Relaxed structures from a DFT study of N2O adsorbed on Ru(0001) precovered with 0.6 cymene per nm²

They can include metastable forms and reference structures, such as a clean host or a free molecule. Learned potentials proposed many of the starting structures, and made any amorphous part.

A slab (C10H14N2ORu100), relaxed in rev-vdW-DF2 with the first 50 atoms held:
127
Lattice="13.5531 0 0 -6.7765 11.7373 0 0 0 25" pbc="T T F"
Ru 0 1.565 6
Ru 2.711 1.565 6
Ru 5.421 1.565 6
Ru 8.132 1.565 6
Ru 10.842 1.565 6
Ru -1.355 3.912 6
Ru 1.355 3.912 6
Ru 4.066 3.912 6
Ru 6.777 3.912 6
Ru 9.487 3.912 6
Ru -2.711 6.26 6
Ru 0 6.26 6
Ru 2.711 6.26 6
Ru 5.421 6.26 6
Ru 8.132 6.26 6
Ru -4.066 8.607 6
Ru -1.355 8.607 6
Ru 1.355 8.607 6
Ru 4.066 8.607 6
Ru 6.776 8.607 6
Ru -5.421 10.955 6
Ru -2.711 10.955 6
Ru 0 10.955 6
Ru 2.711 10.955 6
Ru 5.421 10.955 6
Ru 1.355 0.782 8.138
Ru 4.066 0.782 8.138
Ru 6.777 0.782 8.138
Ru 9.487 0.782 8.138
Ru 12.198 0.782 8.138
Ru 0 3.13 8.138
Ru 2.711 3.13 8.138
Ru 5.421 3.13 8.138
Ru 8.132 3.13 8.138
Ru 10.843 3.13 8.138
Ru -1.355 5.477 8.138
Ru 1.355 5.477 8.138
Ru 4.066 5.477 8.138
Ru 6.777 5.477 8.138
Ru 9.487 5.477 8.138
Ru -2.711 7.825 8.138
Ru 0 7.825 8.138
Ru 2.711 7.825 8.138
Ru 5.421 7.825 8.138
Ru 8.132 7.825 8.138
Ru -4.066 10.172 8.138
Ru -1.355 10.172 8.138
Ru 1.355 10.172 8.138
Ru 4.066 10.172 8.138
Ru 6.777 10.172 8.138
Ru 8.132 1.56 10.239
Ru -0.002 1.564 10.279
Ru 2.709 1.569 10.267
Ru 5.417 1.577 10.291
Ru 10.829 1.558 10.296
Ru -1.341 3.912 10.272
Ru 1.361 3.91 10.277
Ru 4.064 3.913 10.274
Ru 6.77 3.92 10.287
Ru 9.501 3.921 10.273
Ru -2.712 6.26 10.274
Ru 0.003 6.261 10.262
Ru 2.716 6.256 10.274
Ru 5.414 6.26 10.269
Ru 8.141 6.265 10.267
Ru -4.068 8.61 10.255
Ru -1.357 8.605 10.274
Ru 1.36 8.592 10.275
Ru 4.059 8.615 10.278
Ru 6.778 8.613 10.275
Ru 0.005 10.941 10.272
Ru -5.417 10.95 10.282
Ru -2.709 10.956 10.272
Ru 2.715 10.97 10.293
Ru 5.419 10.957 10.283
Ru 1.344 0.802 12.337
Ru 4.05 0.802 12.333
Ru 12.189 0.779 12.347
Ru 0.016 3.125 12.341
Ru 2.719 3.118 12.343
Ru 8.146 3.189 12.335
Ru 10.895 3.162 12.333
Ru -1.315 5.445 12.328
Ru 1.359 5.478 12.338
Ru 4.055 5.468 12.332
Ru 6.752 5.497 12.327
Ru 9.527 5.455 12.346
Ru 0.032 7.809 12.33
Ru 2.713 7.818 12.34
Ru 5.372 7.828 12.33
Ru 1.37 10.105 12.329
Ru -1.303 10.187 12.342
Ru 4.051 10.193 12.344
Ru 6.737 10.196 12.34
Ru 6.694 0.721 12.352
Ru 5.451 3.118 12.445
Ru -2.688 7.81 12.363
Ru 8.078 7.83 12.421
Ru -4.065 10.194 12.399
Ru 9.502 0.786 12.45
N 7.954 1.574 13.632
N 7.613 2.702 14.351
O 6.248 2.884 14.369
C -4.037 7.03 14.358
H 6.924 5.752 14.471
C -2.874 7.888 14.515
C 8.022 8.964 14.487
H 9.681 5.961 14.593
C 8.166 7.532 14.556
H 5.387 7.849 14.578
C -3.064 9.315 14.632
C -4.381 9.858 14.568
H -0.985 10.024 14.633
H 7.057 9.401 14.776
H -1.968 7.453 14.948
H -4.548 10.851 14.995
C 7.12 6.609 15.184
C -1.943 10.144 15.194
H -2.189 11.213 15.227
C 5.788 7.292 15.458
H 5.024 6.551 15.729
H -1.711 9.798 16.217
H 8.518 5.306 16.275
H 5.874 8.025 16.277
C 7.643 5.942 16.466
H 6.861 5.301 16.896
H 7.918 6.707 17.209

A slab (C10H14N2ORu100), relaxed in rev-vdW-DF2 with the first 50 atoms held:
127
Lattice="13.5531 0 0 -6.7765 11.7373 0 0 0 25" pbc="T T F"
Ru 0 1.565 6
Ru 2.711 1.565 6
Ru 5.421 1.565 6
Ru 8.132 1.565 6
Ru 10.842 1.565 6
Ru -1.355 3.912 6
Ru 1.355 3.912 6
Ru 4.066 3.912 6
Ru 6.777 3.912 6
Ru 9.487 3.912 6
Ru -2.711 6.26 6
Ru 0 6.26 6
Ru 2.711 6.26 6
Ru 5.421 6.26 6
Ru 8.132 6.26 6
Ru -4.066 8.607 6
Ru -1.355 8.607 6
Ru 1.355 8.607 6
Ru 4.066 8.607 6
Ru 6.776 8.607 6
Ru -5.421 10.955 6
Ru -2.711 10.955 6
Ru 0 10.955 6
Ru 2.711 10.955 6
Ru 5.421 10.955 6
Ru 1.355 0.782 8.138
Ru 4.066 0.782 8.138
Ru 6.777 0.782 8.138
Ru 9.487 0.782 8.138
Ru 12.198 0.782 8.138
Ru 0 3.13 8.138
Ru 2.711 3.13 8.138
Ru 5.421 3.13 8.138
Ru 8.132 3.13 8.138
Ru 10.843 3.13 8.138
Ru -1.355 5.477 8.138
Ru 1.355 5.477 8.138
Ru 4.066 5.477 8.138
Ru 6.777 5.477 8.138
Ru 9.487 5.477 8.138
Ru -2.711 7.825 8.138
Ru 0 7.825 8.138
Ru 2.711 7.825 8.138
Ru 5.421 7.825 8.138
Ru 8.132 7.825 8.138
Ru -4.066 10.172 8.138
Ru -1.355 10.172 8.138
Ru 1.355 10.172 8.138
Ru 4.066 10.172 8.138
Ru 6.777 10.172 8.138
Ru 10.821 1.581 10.238
Ru 4.076 3.925 10.248
Ru -0.011 1.569 10.257
Ru 2.729 1.574 10.264
Ru 5.42 1.566 10.277
Ru 8.126 1.561 10.261
Ru -1.345 3.907 10.288
Ru 1.344 3.905 10.301
Ru 6.779 3.916 10.273
Ru 9.484 3.919 10.281
Ru -2.709 6.256 10.279
Ru -0.006 6.258 10.284
Ru 2.708 6.255 10.28
Ru 5.422 6.263 10.281
Ru 8.135 6.264 10.283
Ru -4.068 8.605 10.278
Ru -1.353 8.607 10.275
Ru 1.352 8.61 10.271
Ru 4.062 8.602 10.27
Ru 6.778 8.615 10.279
Ru -5.422 10.946 10.272
Ru 5.41 10.949 10.273
Ru -2.712 10.954 10.282
Ru 0.003 10.956 10.278
Ru 2.708 10.957 10.265
Ru 4.084 0.734 12.338
Ru 12.1 0.725 12.341
Ru 1.421 0.786 12.344
Ru 6.803 0.75 12.331
Ru 9.498 0.777 12.328
Ru 2.736 3.138 12.346
Ru 8.179 3.11 12.325
Ru 10.82 3.139 12.329
Ru -1.374 5.475 12.341
Ru 9.491 5.478 12.343
Ru -2.703 7.817 12.341
Ru -0.017 7.846 12.332
Ru 8.125 7.831 12.34
Ru 2.705 7.855 12.332
Ru 5.441 7.878 12.331
Ru -4.021 10.15 12.344
Ru 4.015 10.145 12.333
Ru -1.352 10.172 12.34
Ru 1.357 10.173 12.337
Ru -0.014 3.077 12.426
Ru 5.476 3.111 12.41
Ru 1.311 5.499 12.365
Ru 4.082 5.527 12.378
Ru 6.827 5.495 12.358
Ru 6.784 10.193 12.431
N 13.419 0.142 13.713
O 0.027 2.293 14.345
H 1.009 5.599 14.278
N 0.623 1.023 14.359
C 4.164 2.535 14.438
C 5.534 4.559 14.408
C 2.955 3.329 14.496
C 4.344 5.382 14.544
C 5.476 3.121 14.559
C 3.051 4.773 14.597
H 4.062 1.473 14.712
H 6.49 5.044 14.677
H 2.692 7.567 14.67
H 2.062 2.843 14.89
H 4.485 6.39 14.935
H 6.578 1.313 15.021
H 7.569 2.797 15.023
C 1.845 5.562 15.079
C 6.576 2.387 15.279
C 2.138 7.011 15.456
H 1.196 7.553 15.624
H 0.672 3.901 15.935
C 1.107 4.862 16.235
H 6.442 2.474 16.373
H 2.737 7.06 16.38
H 0.29 5.509 16.585
H 1.803 4.695 17.073

A slab (C10H14N2ORu100), relaxed in rev-vdW-DF2 with the first 50 atoms held:
127
Lattice="13.5531 0 0 -6.7765 11.7373 0 0 0 25" pbc="T T F"
Ru 0 1.565 6
Ru 2.711 1.565 6
Ru 5.421 1.565 6
Ru 8.132 1.565 6
Ru 10.842 1.565 6
Ru -1.355 3.912 6
Ru 1.355 3.912 6
Ru 4.066 3.912 6
Ru 6.777 3.912 6
Ru 9.487 3.912 6
Ru -2.711 6.26 6
Ru 0 6.26 6
Ru 2.711 6.26 6
Ru 5.421 6.26 6
Ru 8.132 6.26 6
Ru -4.066 8.607 6
Ru -1.355 8.607 6
Ru 1.355 8.607 6
Ru 4.066 8.607 6
Ru 6.776 8.607 6
Ru -5.421 10.955 6
Ru -2.711 10.955 6
Ru 0 10.955 6
Ru 2.711 10.955 6
Ru 5.421 10.955 6
Ru 1.355 0.782 8.138
Ru 4.066 0.782 8.138
Ru 6.777 0.782 8.138
Ru 9.487 0.782 8.138
Ru 12.198 0.782 8.138
Ru 0 3.13 8.138
Ru 2.711 3.13 8.138
Ru 5.421 3.13 8.138
Ru 8.132 3.13 8.138
Ru 10.843 3.13 8.138
Ru -1.355 5.477 8.138
Ru 1.355 5.477 8.138
Ru 4.066 5.477 8.138
Ru 6.777 5.477 8.138
Ru 9.487 5.477 8.138
Ru -2.711 7.825 8.138
Ru 0 7.825 8.138
Ru 2.711 7.825 8.138
Ru 5.421 7.825 8.138
Ru 8.132 7.825 8.138
Ru -4.066 10.172 8.138
Ru -1.355 10.172 8.138
Ru 1.355 10.172 8.138
Ru 4.066 10.172 8.138
Ru 6.777 10.172 8.138
Ru 8.13 1.556 10.236
Ru -0.007 1.567 10.278
Ru 2.707 1.571 10.268
Ru 5.416 1.573 10.3
Ru 10.83 1.555 10.299
Ru -1.343 3.914 10.273
Ru 1.362 3.91 10.274
Ru 4.062 3.911 10.273
Ru 6.768 3.916 10.275
Ru 9.5 3.916 10.28
Ru -2.708 6.262 10.279
Ru 0 6.257 10.264
Ru 2.717 6.257 10.277
Ru 5.417 6.257 10.269
Ru 8.131 6.259 10.275
Ru -4.066 8.612 10.251
Ru -1.357 8.605 10.268
Ru 1.363 8.592 10.274
Ru 4.064 8.611 10.278
Ru 6.782 8.612 10.278
Ru -2.713 10.946 10.271
Ru 0.002 10.938 10.273
Ru -5.425 10.953 10.276
Ru 2.711 10.967 10.293
Ru 5.417 10.954 10.281
Ru 1.335 0.819 12.337
Ru 4.063 0.798 12.338
Ru 12.179 0.783 12.345
Ru 0.009 3.136 12.338
Ru 2.722 3.136 12.336
Ru 10.907 3.142 12.332
Ru 8.136 3.169 12.326
Ru -1.311 5.452 12.328
Ru 1.356 5.473 12.337
Ru 4.073 5.475 12.339
Ru 6.729 5.504 12.322
Ru 0.042 7.81 12.329
Ru 2.728 7.817 12.343
Ru 5.395 7.824 12.331
Ru 1.361 10.102 12.331
Ru 4.062 10.185 12.345
Ru 6.734 10.197 12.343
Ru 6.684 0.704 12.363
Ru 9.505 0.78 12.449
Ru 5.456 3.126 12.448
Ru 9.508 5.446 12.355
Ru -2.682 7.809 12.36
Ru 8.107 7.817 12.375
Ru -4.089 10.217 12.417
Ru -1.303 10.173 12.35
N 7.959 1.562 13.625
N 7.617 2.694 14.341
H 9.734 5.082 14.33
O 6.246 2.861 14.364
C -2.736 9.323 14.38
H 1.257 0.734 14.524
C -2.855 7.882 14.505
C 8.226 8.129 14.539
C -5.17 9.575 14.475
H 3.841 0.402 14.647
C -4.17 7.287 14.565
H -1.747 9.743 14.636
C -3.877 10.206 14.565
H 7.502 10.165 14.762
H -2.017 7.329 14.939
C 9.245 5.86 15.006
H 7.293 7.74 14.957
H 8.202 5.556 15.159
C -3.65 11.542 15.274
C 1.86 0.629 15.459
H 2.106 1.65 15.783
H 9.816 5.692 15.938
H 1.186 0.178 16.205
H -1.984 10.85 16.534
C -2.965 11.335 16.635
H 3.97 0.568 17.127
H -3.594 10.712 17.291

A slab (C10H14N2ORu100), relaxed in rev-vdW-DF2 with the first 50 atoms held:
127
Lattice="13.5531 0 0 -6.7765 11.7373 0 0 0 25" pbc="T T F"
Ru 0 1.565 6
Ru 2.711 1.565 6
Ru 5.421 1.565 6
Ru 8.132 1.565 6
Ru 10.842 1.565 6
Ru -1.355 3.912 6
Ru 1.355 3.912 6
Ru 4.066 3.912 6
Ru 6.777 3.912 6
Ru 9.487 3.912 6
Ru -2.711 6.26 6
Ru 0 6.26 6
Ru 2.711 6.26 6
Ru 5.421 6.26 6
Ru 8.132 6.26 6
Ru -4.066 8.607 6
Ru -1.355 8.607 6
Ru 1.355 8.607 6
Ru 4.066 8.607 6
Ru 6.776 8.607 6
Ru -5.421 10.955 6
Ru -2.711 10.955 6
Ru 0 10.955 6
Ru 2.711 10.955 6
Ru 5.421 10.955 6
Ru 1.355 0.782 8.138
Ru 4.066 0.782 8.138
Ru 6.777 0.782 8.138
Ru 9.487 0.782 8.138
Ru 12.198 0.782 8.138
Ru 0 3.13 8.138
Ru 2.711 3.13 8.138
Ru 5.421 3.13 8.138
Ru 8.132 3.13 8.138
Ru 10.843 3.13 8.138
Ru -1.355 5.477 8.138
Ru 1.355 5.477 8.138
Ru 4.066 5.477 8.138
Ru 6.777 5.477 8.138
Ru 9.487 5.477 8.138
Ru -2.711 7.825 8.138
Ru 0 7.825 8.138
Ru 2.711 7.825 8.138
Ru 5.421 7.825 8.138
Ru 8.132 7.825 8.138
Ru -4.066 10.172 8.138
Ru -1.355 10.172 8.138
Ru 1.355 10.172 8.138
Ru 4.066 10.172 8.138
Ru 6.777 10.172 8.138
Ru 8.134 1.56 10.241
Ru 6.775 8.611 10.248
Ru -0.009 1.565 10.271
Ru 2.704 1.57 10.276
Ru 5.416 1.574 10.289
Ru 10.83 1.556 10.293
Ru -1.343 3.914 10.27
Ru 1.357 3.91 10.278
Ru 4.063 3.91 10.277
Ru 6.769 3.916 10.289
Ru 9.503 3.925 10.269
Ru -2.708 6.262 10.264
Ru 0.001 6.256 10.268
Ru 2.711 6.262 10.271
Ru 5.421 6.262 10.279
Ru 8.131 6.263 10.271
Ru -4.067 8.612 10.275
Ru -1.357 8.6 10.275
Ru 1.359 8.595 10.273
Ru 4.062 8.61 10.28
Ru 0 10.936 10.266
Ru -5.423 10.951 10.275
Ru -2.713 10.952 10.282
Ru 2.707 10.973 10.305
Ru 5.421 10.958 10.278
Ru 1.35 0.816 12.334
Ru 4.046 0.761 12.338
Ru 12.186 0.824 12.338
Ru 0.011 3.122 12.342
Ru 2.715 3.122 12.342
Ru 8.15 3.194 12.336
Ru 10.894 3.156 12.335
Ru -1.348 5.471 12.336
Ru 1.357 5.474 12.337
Ru 4.036 5.454 12.328
Ru 6.78 5.482 12.34
Ru 9.536 5.47 12.32
Ru -2.672 7.807 12.329
Ru -0.002 7.825 12.341
Ru 2.681 7.796 12.333
Ru 1.335 10.106 12.329
Ru -1.347 10.163 12.339
Ru 6.684 0.711 12.36
Ru 9.482 0.807 12.438
Ru 5.451 3.125 12.437
Ru 5.387 7.811 12.37
Ru 8.175 7.808 12.411
Ru -4.028 10.193 12.351
Ru 4.019 10.206 12.366
Ru 6.779 10.206 12.364
N 7.942 1.576 13.638
H 3.694 10.432 14.209
N 7.608 2.707 14.351
O 6.247 2.912 14.359
C 6.848 7.099 14.407
C 8.078 9.212 14.426
C 5.59 7.816 14.535
C 6.834 9.959 14.52
C 8.12 7.776 14.556
C 5.576 9.253 14.61
H 6.825 6.03 14.686
H -4.56 9.761 14.707
H 4.75 7.253 14.941
H 6.904 10.96 14.945
H 9.324 6.034 15.019
H -3.333 7.578 15.053
H 2.953 8.265 15.132
C 4.326 9.981 15.079
H 11.951 0.257 15.322
C 9.251 7.103 15.286
C 3.306 9.083 15.782
C 4.617 11.242 15.901
H 2.422 9.676 16.054
H 3.668 11.708 16.201
H 9.092 7.168 16.378
H 3.733 8.649 16.7
H 5.189 10.992 16.808

A slab (C10H14N2ORu100), relaxed in rev-vdW-DF2 with the first 50 atoms held:
127
Lattice="13.5531 0 0 -6.7765 11.7373 0 0 0 25" pbc="T T F"
Ru 0 1.565 6
Ru 2.711 1.565 6
Ru 5.421 1.565 6
Ru 8.132 1.565 6
Ru 10.842 1.565 6
Ru -1.355 3.912 6
Ru 1.355 3.912 6
Ru 4.066 3.912 6
Ru 6.777 3.912 6
Ru 9.487 3.912 6
Ru -2.711 6.26 6
Ru 0 6.26 6
Ru 2.711 6.26 6
Ru 5.421 6.26 6
Ru 8.132 6.26 6
Ru -4.066 8.607 6
Ru -1.355 8.607 6
Ru 1.355 8.607 6
Ru 4.066 8.607 6
Ru 6.776 8.607 6
Ru -5.421 10.955 6
Ru -2.711 10.955 6
Ru 0 10.955 6
Ru 2.711 10.955 6
Ru 5.421 10.955 6
Ru 1.355 0.782 8.138
Ru 4.066 0.782 8.138
Ru 6.777 0.782 8.138
Ru 9.487 0.782 8.138
Ru 12.198 0.782 8.138
Ru 0 3.13 8.138
Ru 2.711 3.13 8.138
Ru 5.421 3.13 8.138
Ru 8.132 3.13 8.138
Ru 10.843 3.13 8.138
Ru -1.355 5.477 8.138
Ru 1.355 5.477 8.138
Ru 4.066 5.477 8.138
Ru 6.777 5.477 8.138
Ru 9.487 5.477 8.138
Ru -2.711 7.825 8.138
Ru 0 7.825 8.138
Ru 2.711 7.825 8.138
Ru 5.421 7.825 8.138
Ru 8.132 7.825 8.138
Ru -4.066 10.172 8.138
Ru -1.355 10.172 8.138
Ru 1.355 10.172 8.138
Ru 4.066 10.172 8.138
Ru 6.777 10.172 8.138
Ru 5.419 6.262 10.248
Ru -0.002 1.566 10.274
Ru 2.708 1.565 10.276
Ru 5.42 1.565 10.285
Ru 8.133 1.568 10.279
Ru 10.845 1.568 10.273
Ru -1.357 3.91 10.273
Ru 1.351 3.916 10.269
Ru 4.069 3.913 10.275
Ru 6.773 3.913 10.276
Ru 9.486 3.913 10.264
Ru -2.713 6.257 10.278
Ru -0.001 6.26 10.273
Ru 2.708 6.258 10.279
Ru 8.13 6.263 10.276
Ru -4.067 8.609 10.284
Ru -1.357 8.606 10.277
Ru 1.349 8.611 10.284
Ru 4.066 8.611 10.279
Ru 6.777 8.604 10.276
Ru -5.423 10.957 10.276
Ru -2.713 10.956 10.274
Ru 0 10.957 10.277
Ru 2.71 10.957 10.272
Ru 5.416 10.957 10.269
Ru 1.355 0.783 12.341
Ru 4.062 0.788 12.34
Ru 6.783 0.785 12.341
Ru 9.488 0.781 12.342
Ru 12.197 0.782 12.341
Ru 0 3.131 12.342
Ru 2.681 3.105 12.332
Ru 8.162 3.1 12.331
Ru 10.846 3.128 12.34
Ru -1.353 5.478 12.343
Ru 1.315 5.453 12.331
Ru 9.529 5.465 12.331
Ru -2.709 7.819 12.341
Ru -0.024 7.824 12.336
Ru -4.073 10.172 12.34
Ru -1.355 10.172 12.339
Ru 1.343 10.195 12.336
Ru 4.067 10.221 12.33
Ru 6.784 10.21 12.332
Ru 5.422 3.08 12.355
Ru 4.035 5.457 12.362
Ru 6.816 5.455 12.406
Ru 2.669 7.85 12.367
Ru 8.176 7.848 12.355
Ru 5.425 7.864 12.363
H 2.298 8.079 14.189
C 5.494 4.808 14.409
C 6.736 6.912 14.413
C 4.237 5.529 14.518
C 6.77 5.474 14.55
C 5.497 7.663 14.521
C 4.234 6.971 14.593
H 5.461 3.74 14.688
H 7.654 7.456 14.694
H 3.394 4.975 14.932
H 5.575 8.666 14.939
H 7.96 3.73 15.041
H 8.873 5.263 15.025
C 2.988 7.709 15.059
H 3.824 9.739 15.155
C 7.902 4.806 15.284
H 1.637 5.984 15.258
C 2.007 6.837 15.849
C 3.279 9.021 15.791
H 1.129 7.437 16.127
H 2.331 9.502 16.07
H 7.768 4.901 16.378
H 3.865 8.837 16.705
H 2.474 6.459 16.772
O 4.92 4.163 17.659
N 5.17 5.324 17.693
N 5.408 6.435 17.719

A slab (C10H14N2ORu100), relaxed in rev-vdW-DF2 with the first 50 atoms held:
127
Lattice="13.5531 0 0 -6.7765 11.7373 0 0 0 27.5" pbc="T T F"
Ru 0 1.565 6
Ru 2.711 1.565 6
Ru 5.421 1.565 6
Ru 8.132 1.565 6
Ru 10.842 1.565 6
Ru -1.355 3.912 6
Ru 1.355 3.912 6
Ru 4.066 3.912 6
Ru 6.777 3.912 6
Ru 9.487 3.912 6
Ru -2.711 6.26 6
Ru 0 6.26 6
Ru 2.711 6.26 6
Ru 5.421 6.26 6
Ru 8.132 6.26 6
Ru -4.066 8.607 6
Ru -1.355 8.607 6
Ru 1.355 8.607 6
Ru 4.066 8.607 6
Ru 6.776 8.607 6
Ru -5.421 10.955 6
Ru -2.711 10.955 6
Ru 0 10.955 6
Ru 2.711 10.955 6
Ru 5.421 10.955 6
Ru 1.355 0.782 8.138
Ru 4.066 0.782 8.138
Ru 6.777 0.782 8.138
Ru 9.487 0.782 8.138
Ru 12.198 0.782 8.138
Ru 0 3.13 8.138
Ru 2.711 3.13 8.138
Ru 5.421 3.13 8.138
Ru 8.132 3.13 8.138
Ru 10.843 3.13 8.138
Ru -1.355 5.477 8.138
Ru 1.355 5.477 8.138
Ru 4.066 5.477 8.138
Ru 6.777 5.477 8.138
Ru 9.487 5.477 8.138
Ru -2.711 7.825 8.138
Ru 0 7.825 8.138
Ru 2.711 7.825 8.138
Ru 5.421 7.825 8.138
Ru 8.132 7.825 8.138
Ru -4.066 10.172 8.138
Ru -1.355 10.172 8.138
Ru 1.355 10.172 8.138
Ru 4.066 10.172 8.138
Ru 6.777 10.172 8.138
Ru 5.419 6.262 10.25
Ru -0.002 1.566 10.274
Ru 2.708 1.565 10.276
Ru 5.42 1.565 10.285
Ru 8.133 1.568 10.279
Ru 10.844 1.567 10.273
Ru -1.357 3.909 10.273
Ru 1.351 3.915 10.269
Ru 4.069 3.913 10.276
Ru 6.772 3.913 10.277
Ru 9.486 3.913 10.265
Ru -2.713 6.257 10.279
Ru -0.002 6.259 10.273
Ru 2.708 6.258 10.28
Ru 8.129 6.263 10.276
Ru -4.067 8.608 10.285
Ru -1.358 8.606 10.276
Ru 1.35 8.611 10.285
Ru 4.066 8.61 10.28
Ru 6.776 8.604 10.277
Ru -5.423 10.957 10.276
Ru -2.713 10.956 10.274
Ru 0 10.957 10.276
Ru 2.71 10.956 10.273
Ru 5.416 10.957 10.269
Ru 1.355 0.782 12.341
Ru 4.062 0.788 12.34
Ru 6.782 0.785 12.341
Ru 9.488 0.78 12.342
Ru 12.197 0.782 12.342
Ru 0 3.131 12.342
Ru 2.681 3.105 12.332
Ru 8.162 3.1 12.332
Ru 10.846 3.128 12.34
Ru -1.353 5.478 12.343
Ru 1.315 5.453 12.33
Ru 9.529 5.465 12.331
Ru -2.709 7.818 12.341
Ru -0.024 7.823 12.337
Ru -4.073 10.172 12.34
Ru -1.355 10.172 12.339
Ru 1.343 10.195 12.336
Ru 4.067 10.22 12.331
Ru 6.784 10.209 12.332
Ru 5.422 3.08 12.355
Ru 4.036 5.456 12.363
Ru 6.818 5.456 12.408
Ru 2.667 7.848 12.366
Ru 8.176 7.847 12.355
Ru 5.425 7.862 12.369
H 2.289 8.049 14.196
C 5.492 4.804 14.414
C 6.737 6.906 14.42
C 4.237 5.526 14.522
C 5.499 7.658 14.532
C 6.769 5.467 14.554
C 4.236 6.967 14.603
H 5.459 3.735 14.688
H 7.658 7.447 14.697
H 3.393 4.973 14.934
H 5.578 8.665 14.942
H 7.963 3.725 15.037
H 8.867 5.262 15.051
C 2.989 7.704 15.067
H 3.822 9.737 15.138
C 7.896 4.797 15.294
H 1.646 5.978 15.299
C 3.272 9.028 15.779
C 2.026 6.832 15.88
H 2.32 9.512 16.041
H 1.153 7.432 16.175
H 7.74 4.878 16.386
H 3.846 8.861 16.705
H 2.516 6.458 16.793
N 6.472 5.837 18.945
N 5.563 6.513 19.009
O 4.608 7.221 19.074

A slab (C10H14N2ORu100), relaxed in rev-vdW-DF2 with the first 50 atoms held:
127
Lattice="13.5531 0 0 -6.7765 11.7373 0 0 0 27.5" pbc="T T F"
Ru 0 1.565 6
Ru 2.711 1.565 6
Ru 5.421 1.565 6
Ru 8.132 1.565 6
Ru 10.842 1.565 6
Ru -1.355 3.912 6
Ru 1.355 3.912 6
Ru 4.066 3.912 6
Ru 6.777 3.912 6
Ru 9.487 3.912 6
Ru -2.711 6.26 6
Ru 0 6.26 6
Ru 2.711 6.26 6
Ru 5.421 6.26 6
Ru 8.132 6.26 6
Ru -4.066 8.607 6
Ru -1.355 8.607 6
Ru 1.355 8.607 6
Ru 4.066 8.607 6
Ru 6.776 8.607 6
Ru -5.421 10.955 6
Ru -2.711 10.955 6
Ru 0 10.955 6
Ru 2.711 10.955 6
Ru 5.421 10.955 6
Ru 1.355 0.782 8.138
Ru 4.066 0.782 8.138
Ru 6.777 0.782 8.138
Ru 9.487 0.782 8.138
Ru 12.198 0.782 8.138
Ru 0 3.13 8.138
Ru 2.711 3.13 8.138
Ru 5.421 3.13 8.138
Ru 8.132 3.13 8.138
Ru 10.843 3.13 8.138
Ru -1.355 5.477 8.138
Ru 1.355 5.477 8.138
Ru 4.066 5.477 8.138
Ru 6.777 5.477 8.138
Ru 9.487 5.477 8.138
Ru -2.711 7.825 8.138
Ru 0 7.825 8.138
Ru 2.711 7.825 8.138
Ru 5.421 7.825 8.138
Ru 8.132 7.825 8.138
Ru -4.066 10.172 8.138
Ru -1.355 10.172 8.138
Ru 1.355 10.172 8.138
Ru 4.066 10.172 8.138
Ru 6.777 10.172 8.138
Ru 5.418 1.567 10.249
Ru -0.002 1.565 10.273
Ru 2.707 1.564 10.279
Ru 8.129 1.569 10.276
Ru 10.84 1.563 10.279
Ru -1.358 3.912 10.276
Ru 1.348 3.917 10.285
Ru 4.067 3.916 10.28
Ru 6.776 3.91 10.276
Ru 9.487 3.914 10.284
Ru -2.713 6.262 10.273
Ru 0 6.263 10.277
Ru 2.71 6.262 10.272
Ru 5.415 6.262 10.268
Ru 8.13 6.263 10.276
Ru -4.069 8.608 10.276
Ru -1.357 8.609 10.285
Ru 1.357 8.611 10.278
Ru 4.067 8.611 10.272
Ru 6.775 8.609 10.274
Ru -5.426 10.959 10.269
Ru -2.708 10.957 10.277
Ru -0.004 10.956 10.276
Ru 2.709 10.956 10.265
Ru 5.42 10.952 10.273
Ru 1.316 0.76 12.331
Ru 9.527 0.771 12.332
Ru 12.199 0.783 12.343
Ru -0.025 3.13 12.336
Ru 10.842 3.124 12.341
Ru -1.356 5.478 12.339
Ru 1.343 5.5 12.336
Ru 4.067 5.526 12.331
Ru 6.783 5.517 12.331
Ru 9.481 5.478 12.339
Ru -2.715 7.832 12.34
Ru 0.006 7.829 12.342
Ru 2.711 7.823 12.342
Ru 5.42 7.826 12.341
Ru 8.131 7.825 12.341
Ru -4.096 10.148 12.332
Ru 1.386 10.144 12.332
Ru 4.069 10.172 12.34
Ru 6.776 10.174 12.342
Ru 4.034 0.762 12.365
Ru 6.816 0.76 12.405
Ru 2.667 3.156 12.365
Ru 5.423 3.169 12.368
Ru 8.175 3.156 12.354
Ru -1.354 10.125 12.355
H 2.31 3.409 14.209
C 5.499 0.127 14.409
C 6.722 2.243 14.408
C 4.237 0.837 14.523
C 6.769 0.804 14.546
C 5.479 2.981 14.527
C 4.224 2.277 14.606
H 7.638 2.793 14.685
H -1.299 10.798 14.692
H 3.402 0.277 14.943
H 5.549 3.989 14.934
H 8.864 0.628 15.07
C 2.972 3.001 15.078
H 1.2 10.818 15.067
H 1.612 1.278 15.206
C 7.895 0.155 15.306
H 3.814 5.024 15.259
C 1.984 2.106 15.83
C 3.259 4.287 15.86
H 1.107 2.699 16.128
H 2.308 4.76 16.143
H 7.719 0.254 16.394
H 2.448 1.69 16.739
H 3.831 4.066 16.776
O 5.313 1.232 17.825
N 4.879 0.895 18.883
N 4.461 0.575 19.888
